First-principles data

| Formula | Space group | Case | Theory | Remark | Result |
|---|---|---|---|---|---|
| Ca2Pt4Sn3Zn | C222, No. 21 | - | LDA | - | average DOS within approximately ±0.4 eV of the Fermi level 0.505 states/eV per atom |
| Si2Ti | P3_212, No. 153 | - | HSE03+SOC | - | average DOS within approximately ±0.4 eV of the Fermi level 0.335 states/eV per atom |
| Ru2Zn11In | C2 | far pair | OFR2 | - | average DOS within approximately ±0.4 eV of the Fermi level 0.380 states/eV per atom |
| Ni4Ag5 | I4/mmm | - | PBEsol | - | average DOS within approximately ±0.4 eV of the Fermi level 1.043 states/eV per atom; spin polarization near EF -39.69 %; maximum local spin moment 0.400 μB |
| Ba2Ga5InSr3 | P-6m2, No. 187 | La_Sr center (14-fold site), 1 in every 12 substituted | r²SCAN | - | average DOS within approximately ±0.4 eV of the Fermi level 0.544 states/eV per atom |
| Nb4Si3 | I4/mmm | - | r²SCAN | - | average DOS within approximately ±0.4 eV of the Fermi level 0.507 states/eV per atom |
| NiCuZnAl | P4mm | - | HSE12 | - | average DOS within approximately ±0.4 eV of the Fermi level 0.238 states/eV per atom |
| Ni3RuY4 | P4/mmm, No. 123 | Ru_Ni^{0} center (site 1 of 2), 32 atoms/cell | PBEsol | - | average DOS within approximately ±0.4 eV of the Fermi level 0.561 states/eV per atom |
| C5HfNbTi3 | I4mm, No. 107 | v_C^{0} center (next to 6 Ti), 50 atoms/cell | r²SCAN | - | average DOS within approximately ±0.4 eV of the Fermi level 0.224 states/eV per atom |
| C4GaHf8InTe2 | Imm2, No. 44 | - | PBEsol | - | average DOS within approximately ±0.4 eV of the Fermi level 0.259 states/eV per atom; ΔH_mix relative to Hf4GaC2Te (P-6m2) and Hf4InC2Te (P-6m2) 5.609 meV atom⁻¹ |
| HfPdZr2 | P4/mmm, No. 123 | Cu_Pd center, 1 in every 8 substituted | r2SCAN+rVV10 | - | average DOS within approximately ±0.4 eV of the Fermi level 0.880 states/eV per atom |
| Co2AlSi2 | P-3m1 | Ga substituting for Si, 1 in 18 | r²SCAN | - | average DOS within approximately ±0.4 eV of the Fermi level 0.362 states/eV per atom |
| Heusler NbCo2Al | Fm-3m | Ir substituting for Co, 1 in 16 | optB88-vdW | - | average DOS within approximately ±0.4 eV of the Fermi level 0.579 states/eV per atom; spin polarization near EF -0.99 %; total spin magnetic moment of the cell 15.85 μB; maximum local spin moment 1.061 μB |
| Cu2Pt9W | P4/mmm, No. 123 | - | BEEF-vdW | - | average DOS within approximately ±0.4 eV of the Fermi level 0.914 states/eV per atom |
| In3Mg4 | P6_3/m, No. 176 | - | AM05 | - | average DOS within approximately ±0.4 eV of the Fermi level 0.419 states/eV per atom |
| GeLaZr | P4/nmm, No. 129 | v_La^{0} center, 24 atoms/cell | LDA | - | average DOS within approximately ±0.4 eV of the Fermi level 1.186 states/eV per atom |
| In3Ir | Pnma, No. 62 | (100) facet, 11.2-Å-thick slab | HSE06 | - | average DOS within approximately ±0.4 eV of the Fermi level 0.379 states/eV per atom |
| Mn6N | C2/m | neutral N interstitial, 28-atom cell | SCAN | - | average DOS within approximately ±0.4 eV of the Fermi level 1.115 states/eV per atom |
| AgCoCu6 | P4/mmm, No. 123 | Co_Ag^{0} center, 32 atoms/cell | BEEF-vdW | - | average DOS within approximately ±0.4 eV of the Fermi level 0.773 states/eV per atom; spin polarization near EF -60.13 %; total spin magnetic moment of the cell 5.717 μB; maximum local spin moment 1.407 μB |
| CeGe2Ni2 | I4/mmm, No. 139 | - | OFR2 | - | average DOS within approximately ±0.4 eV of the Fermi level 1.458 states/eV per atom; spin polarization near EF 36.42 %; maximum local spin moment 0.593 μB |
| Cu3GaSc2 | R-3m, No. 166 | - | N12 | - | average DOS within approximately ±0.4 eV of the Fermi level 0.851 states/eV per atom |
| Au2Co2CuHf3 | Ama2, No. 40 | - | r²SCAN | - | average DOS within approximately ±0.4 eV of the Fermi level 0.625 states/eV per atom; ΔH_mix relative to Hf3Co2Au3 (P-62m) and Hf3Co2Cu3 (P-62m) -10.21 meV atom⁻¹ |
| Cu3Au-type Cu3Pt | - | Sc_Pt center, 1 in every 8 substituted | HSE06 | - | average DOS within approximately ±0.4 eV of the Fermi level 0.244 states/eV per atom |
| MgRu2Al3 | P4/mmm | - | r2SCAN+rVV10 | doubtful | average DOS within approximately ±0.4 eV of the Fermi level 0.248 states/eV per atom |
| Hf4ZnAlN2 | P-6m2 | - | HSE12s | - | average DOS within approximately ±0.4 eV of the Fermi level 0.255 states/eV per atom |
| RuSiTa | Pnma, No. 62 | - | BEEF-vdW | - | average DOS within approximately ±0.4 eV of the Fermi level 0.609 states/eV per atom |
| Pt3RhSb8 | R-3, No. 148 | v_Sb^{0} center (next to 3 Pt and 1 Sb), 24 atoms/cell | PBEsol | - | average DOS within approximately ±0.4 eV of the Fermi level 0.421 states/eV per atom |
| CaNi8 | I4/mmm | neutral O interstitial, 27-atom cell | PBEsol | - | average DOS within approximately ±0.4 eV of the Fermi level 1.469 states/eV per atom; spin polarization near EF -53.40 %; total spin magnetic moment of the cell 11.42 μB; maximum local spin moment 0.561 μB |
| Nb2W3MoC6 | Pmm2 | P substituting for C (site 4 of 6), 8.33% P | r²SCAN | - | average DOS within approximately ±0.4 eV of the Fermi level 0.397 states/eV per atom |
| B6Co21Mn2 | Fm-3m, No. 225 | Cu_Co center (3-fold site), 1 in every 21 substituted | SOGGA11 | - | average DOS within approximately ±0.4 eV of the Fermi level 1.293 states/eV per atom; spin polarization near EF -21.36 %; total spin magnetic moment of the cell 25 μB; maximum local spin moment 2.879 μB |
| cubic Al3Ti | - | W_Ti center, x_W = 12.5% | HSE06 | - | average DOS within approximately ±0.4 eV of the Fermi level 0.464 states/eV per atom |
| 4H-NbSe2 | P-6m2, No. 187 | - | LAK | - | average DOS within approximately ±0.4 eV of the Fermi level 0.712 states/eV per atom |